compound & space group & system & method & computed direct band gap [eV] \\
\hline
SnGe2SeTe2 & Cm & (010) surface, 6.3 Å film & DFT (LDA) & 0.766 \\